## Cu2 S2 Si1 Te2 Zn1 (C2)
DFT (r2SCAN) results
hole mass 29° off the ab-plane normal: 0.78 mₑ
hole mass along the b-axis: 0.94 mₑ
m$_{h}$ at 29° to [100]: 1.5 mₑ

## AgUBr5 (C2/c)
r2SCAN+rVV10 results
hole effective mass m$_{h}$* at 3° from [001]: 2.5 mₑ
hole mass along the b-axis: 14 mₑ
hole effective mass m$_{h}$* at 3° from the (100) normal: 33 mₑ

## O4 Sn1 Zr1 (C2/c)
DFT (r2SCAN) results
hole effective mass m$_{h}$* at 17° from the (100) normal: 2.0 mₑ
hole mass along the b-axis: 3.2 mₑ
hole effective mass m$_{h}$* at 17° from [001]: 5.8 mₑ

## K2 Li1 Na1 O2 (Ibam)
DFT (r2SCAN) results
effective hole mass along the crystallographic c axis: 2.6 mₑ
hole mass along the a-axis: 3.8 mₑ
hole mass along the b-axis: 11 mₑ

## Ag3 Cl7 Zr1 (Cm)
r2SCAN+rVV10 results
effective hole mass along the crystallographic c axis: 2.4 mₑ
hole mass along the b-axis: 2.9 mₑ
hole effective mass along a*: 21 mₑ

## C$_{10}$H$_{13}$ClN$_{4}$O (Cc)
r2SCAN+rVV10 results
hole mass along the b-axis: 3.8 mₑ
hole effective mass m$_{h}$* at 6° from [001]: 9.6 mₑ

## Br8 Cr1 K3 Rb3 (C2/m)
r2SCAN+U+rVV10 results
m$_{h}$ at 12° to [100]: 14 mₑ
hole mass along the b-axis: 34 mₑ
hole mass 12° off the ab-plane normal: 44 mₑ

## O6 Pb3 Ti1 (Cmc2$_{1}$)
DFT (r2SCAN) results
hole mass along the a-axis: 0.84 mₑ
hole mass along the b-axis: 3.6 mₑ
effective hole mass along the crystallographic c axis: 4.1 mₑ

## KGdS2 (R-3m)
r2SCAN+rVV10 results
valence-band hole effective mass within the ab plane: 0.70 mₑ
effective hole mass along the crystallographic c axis: 3.8 mₑ

## Cd1 O6 Ru1 Te1 (P-31c)
DFT (r2SCAN) results
valence-band hole effective mass within the ab plane: 2.3 mₑ

## Cl1 Dy2 I1 S2 (Pmm2)
r2SCAN+rVV10 results
hole mass along the a-axis: 0.31 mₑ
hole mass along the b-axis: 1.6 mₑ
effective hole mass along the crystallographic c axis: 17 mₑ

## C$_{3}$H$_{6}$N$_{6}$O (P2$_{1}$/c)
r2SCAN+rVV10 results
hole mass along the b-axis: 40 mₑ

## Fe1 Mg14 Mn1 O16 (P4/mmm)
r2SCAN+U results
valence-band hole effective mass within the ab plane: 7.9 mₑ
effective hole mass along the crystallographic c axis: 1.4 mₑ

## SrAl$_{3}$CmO$_{7}$ (Cmm2)
DFT (r2SCAN) results
effective hole mass along the crystallographic c axis: 27 mₑ
hole mass along the a-axis: 36 mₑ
hole mass along the b-axis: 36 mₑ

## Br1 Cl1 Np1 Se2 (P-1)
r2SCAN+rVV10 results
hole mass 14° off [01−1]: 19 mₑ
hole mass 13° off [101]: 22 mₑ
hole mass 22° off [1−1−1]: 50 mₑ

## KTmSnCl6 (P312)
r2SCAN+rVV10 results
valence-band hole effective mass within the ab plane: 6.5 mₑ
effective hole mass along the crystallographic c axis: 4.6 mₑ

## As1 Br3 K1 (C2/m)
r2SCAN+rVV10 results
hole mass along the b-axis: 2.1 mₑ
hole mass along the a-axis: 2.5 mₑ
out-of-plane hole effective mass (⊥ ab): 16 mₑ

## lanthanum arsenate (LaAsO$_{4}$) (I4$_{1}$/amd)
DFT (r2SCAN) results
valence-band hole effective mass within the ab plane: 2.0 mₑ
effective hole mass along the crystallographic c axis: 5.0 mₑ

## La1 N2 Pa1 Te1 (I4mm)
DFT (r2SCAN) results
valence-band hole effective mass within the ab plane: 0.38 mₑ
effective hole mass along the crystallographic c axis: 1.5 mₑ

## EuYCuSeS2 (Cmcm)
DFT (r2SCAN) results
hole mass along the a-axis: 29 mₑ

## RbMgAlH6 (Imma)
DFT (r2SCAN) results
effective hole mass along the crystallographic c axis: 0.64 mₑ
hole mass along the a-axis: 1.5 mₑ
hole mass along the b-axis: 1.6 mₑ

## As1 Ni1 O3 (P1)
r2SCAN+U results
effective mass of holes at 17° to the ac-plane normal: 1.0 mₑ
m$_{h}$ at 18° to [100]: 4.1 mₑ
hole mass 14° off the ab-plane normal: 7.1 mₑ

## Br6 Mg1 Rb1 Ti1 (C2/c)
r2SCAN+U+rVV10 results
m$_{h}$ at 4° to [100]: 2.8 mₑ
hole mass 4° off the ab-plane normal: 17 mₑ

## Co2 F6 K1 (C2/m)
r2SCAN+U results
hole mass along the b-axis: 3.0 mₑ